With harmonic transition-state theory on rev-vdW-DF2, we obtain for the F-transfer step from adsorbed ZnF₂ to the Ru(0001) surface, ZnF₂* → ZnF* + F* (remark: this method missed its lab check on barriers; no saddle was found on the path) a log10(kf/s⁻¹) at 200 °C of 11.6, a log10(kf/s⁻¹) at 300 °C of 12.1, a log10(kf/s⁻¹) at 400 °C of 12.5, a 300 °C reverse rate constant per site at unit coverages, log10(k/s⁻¹) of 10.8 and a log10 of the reaction probability per gas-surface collision at 300 °C of 0.0.
With harmonic transition-state theory on rev-vdW-DF2, we obtain for the surface reaction CH₂CO_ads → CH₂_ads + CO_ads over Mo(111) (remark: this method missed its lab check on barriers) a log10(kf/s⁻¹) at 200 °C of 8.0, a log10(kf/s⁻¹) at 300 °C of 8.8, a log10(kf/s⁻¹) at 400 °C of 9.5, a 300 °C reverse rate constant per site at unit coverages, log10(k/s⁻¹) of 7.6 and a log10 of the reaction probability per gas-surface collision at 300 °C of 0.0.